Computed values

| formula | symmetry | system | theory | remark | result |
|---|---|---|---|---|---|
| Hf6PtTe2 (hafnium platinum telluride) | #189 | (10-10) facet, 13.2 Å film | PBEsol | - | work function φ 3.88 eV |
| MnCoB2 (manganese cobalt boride) | #26 | neutral Mn on the Co site, 32-atom cell, from the pure elements | r2SCAN+rVV10 | doubtful: it includes the strain energy of another functional's geometry | E_form -0.63 eV |
| Cd4Sn4Se5STe2 | I4mm | - | PBEsol | - | volume 25.1 Å3/atom |
| Sr6Ga5N (strontium gallium nitride) | #167 | neutral Sr monovacancy, 24-atom cell | HSE06 | - | density of electronic states g(E) within roughly 0.4 eV on either side of the Fermi level 0.320 states/eV per atom |
| Ta4W8PS19Se4 | P1 | - | rev-vdW-DF2 | - | density of electronic states g(E) within roughly 0.4 eV on either side of the Fermi level 0.406 states/eV per atom |
| Sr2MgNiIn6 intermetallic | #164 | (10-10) facet, 17.9 Å film | BEEF-vdW | - | work function φ 3.61 eV |
| Ca2CuGa3Al4 intermetallic | #21 | - | GAM | - | density of electronic states g(E) within roughly 0.4 eV on either side of the Fermi level 0.321 states/eV per atom |
| Ti2SiAs3 | P-4m2 | neutral As vacancy (8-fold site), 48-atom cell | HSE06 | - | density of electronic states g(E) within roughly 0.4 eV on either side of the Fermi level 0.275 states/eV per atom |